DFT-PBEsol run on MoLiPO (Pmma) finished: electronic density of states near the Fermi level (within about 0.2 eV) = 0.627 states/eV per atom
DFT (LDA) run on Co-Pt-Ni-Ag compound CoPtNi2Ag4 (I4mm) finished: electronic density of states near the Fermi level (within about 0.2 eV) = 1.351 states/eV per atom, near-E_F spin polarization = -66.50 %, maximum spin magnetic moment on a single atom = 1.733 μ_B
rev-vdW-DF2 run on V2TeSe6 (C2/m) finished: electronic density of states near the Fermi level (within about 0.2 eV) = 0.600 states/eV per atom, near-E_F spin polarization = 12.56 %, maximum spin magnetic moment on a single atom = 0.608 μ_B
r²SCAN-L run on W-Co-Pt compound W3Co3Pt2 (Pmm2) finished: electronic density of states near the Fermi level (within about 0.2 eV) = 0.762 states/eV per atom, near-E_F spin polarization = -29.07 %, maximum spin magnetic moment on a single atom = 1.717 μ_B